Simulation summary

* trigonal Ge1 O2 [P3_121], interstitial He diffusion, α-quartz, neutral charge state: HSE migration barrier (along [0 0 1]) 0.15 eV
* tetragonal Ag2 Ge1 Hg1 S4 [I-42m], hole trapped by its own lattice distortion: r²SCAN (remark: no self-trapped carrier was found) trapping energy 0.00 eV
* triclinic Cu1 O8 V3(001) surface [P-1], terminated by a half layer of Cu over O, from the bulk band edges: r²SCAN ionization energy 6.5 eV
* hexagonal B1 N1 [P6_3/mmc], interstitial Cu diffusion, hexagonal, 1+ charge state: r²SCAN (remark: The lowest form's or the saddle's largest moves, in the smaller cell and then in HSE06, add up to over 0.8 Å, so HSE06's value is less sure) migration barrier (within the (0 0 1) plane) 0.06 eV